mBEEF predicts that Cd₃SSeTe(101̄0) (space group P6₃mc, #186) (slab thickness = 7.5 Å) (remark: doubtful: it includes the strain energy of another functional's geometry) has a surface energy per unit area of 0.22 J/m². DFT-PBEsol predicts that PdAgZn₂(110) (space group P4/mmm, #123) (slab thickness = 8.0 Å) has a surface energy per unit area of 1.30 J/m². DFT (r2SCAN) gives LaCu₂SnSb(110) (space group P4/nmm, #129) (slab thickness = 6.6 Å) (remark: doubtful: the cells may differ in a second way, such as a distortion that only some of them made, so their differences needn't come from the stated change) a surface energy per unit area of 0.90 J/m². DFT-PBEsol gives the (11-20) surface of Sc2TeS (space group P63/mmc) (7.6 Å film) a surface energy per unit area of 1.06 J/m². DFT-PBEsol predicts that the (100) surface of PdCo2Ge2 (space group P4/mbm) (10.2 Å film) has a surface energy per unit area of 2.02 J/m². PET-OMat-S (machine-learned potential) predicts that the (001) surface of NiGe (space group P4/nmm) (9.6 Å film) has a surface energy per unit area of 1.00 J/m². HISS predicts that the (010) surface of Cs2SrSn2Se4 (space group C2/m) (6.3 Å film) (remark: doubtful: it includes the strain energy of another functional's geometry) has a surface energy per unit area of 0.33 J/m². DFT-PBEsol gives the (0001) surface of Rh3Ga2Al2 (space group R-3m) (20.2 Å film) a surface energy per unit area of 1.31 J/m². r²SCAN+D3(BJ)-ATM gives Sc₂CuGa₃(112̄0) (space group P3m1, #156) (slab thickness = 10.5 Å) a surface energy per unit area of 1.79 J/m². DFT (r2SCAN) gives the (11-20) surface of SrCaZn2Si2 (space group P-3m1) (10.5 Å film) a surface energy per unit area of 1.14 J/m². SevenNet-l3i5 (machine-learned potential) gives CaZn₂Bi₂(101̄1) (space group P3̄m1, #164) (slab thickness = 3.5 Å) a surface energy per unit area of 0.29 J/m². r²SCAN+rVV10+SOC predicts that Cs₃Rb₂I₅(100) (space group C2/m, #12) (slab thickness = 22.9 Å) (remark: doubtful: it includes the strain energy of another functional's geometry) has a surface energy per unit area of 0.28 J/m². HSE12s predicts that TiNbV(110) (space group P4/nmm, #129) (slab thickness = 8.9 Å) (remark: doubtful: it includes the strain energy of another functional's geometry) has a surface energy per unit area of 2.38 J/m². DFT-PBEsol predicts that the (100) surface of CaCo2P2 (space group I4/mmm) (7.6 Å film) has a surface energy per unit area of 1.54 J/m². hybrid DFT (HSE06) gives Rh₂Pd₁₃(001) (space group P1̄, #2) (slab thickness = 7.6 Å) (remark: doubtful: it includes the strain energy of another functional's geometry) a surface energy per unit area of 1.87 J/m². r²SCAN+SOC predicts that Ti₃W₂Zn(110) (space group P4/mmm, #123) (slab thickness = 6.7 Å) (remark: doubtful: it includes the strain energy of another functional's geometry) has a surface energy per unit area of 2.42 J/m². r²SCAN+rVV10 gives CaMgGe(100) (space group Pnma, #62) (slab thickness = 14.8 Å) a surface energy per unit area of 1.01 J/m². DFT-PBEsol gives the (010) surface of TaRuSi (space group P21/m) (5.6 Å film) a surface energy per unit area of 3.05 J/m². hybrid DFT (HSE06) gives MoPtNi₂(100) (space group I4̄m2, #119) (slab thickness = 7.3 Å) (remark: doubtful: it includes the strain energy of another functional's geometry) a surface energy per unit area of 2.70 J/m². DFT (r2SCAN) predicts that Y₅SnSe₄(100) (space group I4/m, #87) (slab thickness = 9.2 Å) has a surface energy per unit area of 0.79 J/m². DFT (r2SCAN) gives NaBGeO₄(100) (space group I4̄, #82) (slab thickness = 12.1 Å) a surface energy per unit area of 1.48 J/m². DFT-PBEsol predicts that the (100) surface of Sc5SiTe4 (space group I4/m) (13.6 Å film) has a surface energy per unit area of 0.91 J/m². PET-MAD-S 1.6 (machine-learned potential) predicts that BaCdOPo(112̄0) (space group P6₃mc, #186) (slab thickness = 11.1 Å) has a surface energy per unit area of 0.39 J/m². DFT (r2SCAN) predicts that CoAgAl₂(100) (space group I4̄m2, #119) (slab thickness = 11.0 Å) has a surface energy per unit area of 1.64 J/m².